When a nickel substitutional on aluminum in corundum (Al2O3) (charge 0, spin 1/2, about C1 symmetry, nucleus: Al with 6 O at 1.84 to 1.98 Å, 3.49 Å from the atom with the most spin) is calculated with DD-PBE0 on HSE06 geometries (remark: the isotropic part lacks core polarization), the ²⁷Al isotropic hyperfine coupling constant is 2.96 MHz and the axial part b of the aluminum-27 hyperfine interaction (A∥ = A_iso + 2b) is 0.75 MHz.